{"formula": "orthorhombic Ti3TaC4", "sg": "#65", "xc": "r2SCAN", "incompressibility [GPa]": 282}
{"formula": "AgGaSn", "sg": "Cm", "xc": "r2SCAN", "incompressibility [GPa]": 68}
{"formula": "SrGeP2", "sg": "I-42d", "xc": "r2SCAN", "incompressibility [GPa]": 53}
{"formula": "monoclinic Sc3GeTe2", "sg": "#15", "xc": "r2SCAN", "incompressibility [GPa]": 70}
{"formula": "trigonal Y4ZrSi3", "sg": "#162", "xc": "r2SCAN", "incompressibility [GPa]": 81}
{"formula": "Ti8NiAg3", "sg": "P4/mmm", "xc": "r2SCAN", "incompressibility [GPa]": 127}
{"formula": "orthorhombic Ti5VIr6", "sg": "#71", "xc": "r2SCAN", "incompressibility [GPa]": 245}
{"formula": "trigonal BiTiRuO6", "sg": "#149", "xc": "r2SCAN", "incompressibility [GPa]": 149}